First-principles data

Compound & Symmetry & Case & Theory & Remark & Net spin moment of the cell [μB] & Largest spin moment on one atom [μB] \\
\hline
rhombohedral Mg$_3$Al$_2$O$_6$ & R3m, rhombohedral & antimony-on-magnesium substitution (site 2 of 3), substitution level 1/12 & PBEsol & - & 1 & 0.195 \\
MgCdTe2 & R3m & V substituting for Cd, 1 in 7 & WC & doubtful & 3 & 2.729 \\